Computed values

Nb4Ca3NaO12 in Pmmn by DFT-r2SCAN => net magnetic moment μ 0.00 Bohr magnetons per atom
Al3ScO6 in Pbcn by DFT-r2SCAN => net magnetic moment μ 0.00 Bohr magnetons per atom
TiAgNaSe3 in P-31m by r2SCAN+rVV10 => net magnetic moment μ 0.00 Bohr magnetons per atom
V3Al2Na3O12 in Ia-3d by DFT-r2SCAN => net magnetic moment μ 0.00 Bohr magnetons per atom
BaC2O5 in C2/c by DFT-HSE06 => net magnetic moment μ 0.00 Bohr magnetons per atom
Nb2Ti2AlN5 in I4/mmm by DFT-r2SCAN => net magnetic moment μ 0.00 Bohr magnetons per atom
BiPb3Te2 in P-3m1 by r2SCAN+rVV10 => net magnetic moment μ 0.00 Bohr magnetons per atom
Al6Yb2SrBa6O18 in Pnnm by DFT-r2SCAN => net magnetic moment μ 0.00 Bohr magnetons per atom
KTlGa2Te3 in P2/m by r2SCAN+rVV10 => net magnetic moment μ 0.00 Bohr magnetons per atom
Mn3Co3Ge2Te4 in P-6m2 by DFT-r2SCAN (remark: the magnetic order is undecided) => net magnetic moment μ 1.21 Bohr magnetons per atom
Pb2SiAs in R-3m by optB86b-vdW => net magnetic moment μ 0.00 Bohr magnetons per atom
ordered Zr2Mo2Ge0.5Si0.5C3 in P-6m2 by DFT-r2SCAN => net magnetic moment μ 0.00 Bohr magnetons per atom